Computed values

r²SCAN gives HfRhPtZn (F-43m) a CIELAB lightness of 66, a CIE a* of 11, a colour coordinate b* of -6 and a CIE 1976 a,b chroma of 12. r²SCAN gives ScZrNiRu (No. 216) a CIELAB lightness of 73, a CIE a* of 1, a colour coordinate b* of 3 and a CIE 1976 a,b chroma of 3.